DFT results

* WNbO₄ (space group I4̄m2, No. 119), +2.4% equibiaxial strain in (001): r2SCAN lattice constant a 4.082 Å, lattice constant c 8.469 Å, density 8.020 g/cm³, mean distance to the nearest neighbour 2.041 Å, shortest distance from Nb to its first shell of neighbours 2.041 Å, longest distance from Nb to its first shell of neighbours 2.130 Å
* InGa3Se2S2 (space group P3m1), at 3 GPa: PBE+D3(BJ) lattice constant a 3.689 Å, lattice constant c 15.30 Å, density 5.030 g/cm³, mean distance to the nearest neighbour 2.435 Å, shortest distance from Se to its first shell of neighbours 2.445 Å, longest distance from Se to its first shell of neighbours 2.448 Å